Simulation summary

formula & method & proportion of C 2p character in the vertically ionised molecular orbital [%] & r_rms of the orbital vacated on vertical ionisation [angstrom] \\
\hline
gaseous thiophene & ωB97M-V//ωB97X-D3(BJ) & 98 & 1.7 \\